According to r²SCAN+U, MgMn5Ti(PO4)6 in P1 has a magnetization M of 0.08 μ_B/atom.
At the r²SCAN+rVV10 level, RbGeVTe3 in P21/m, monoclinic shows a magnetization M of 0.33 μ_B/atom.